First-principles data

At the r2SCAN level, the CdLi₂S₄Si(100) surface (I4̄) (t_film = 8.4 Å) shows a calculated bandgap of 2.90 eV. As measured, bulk CdLi2S4Si (orthorhombic, Pmn21) has a band gap of 3.76 eV. At the PBEsol+SOC level, Co₂PdSi₂ (P4/mbm) shows a calculated bandgap of 0.00 eV.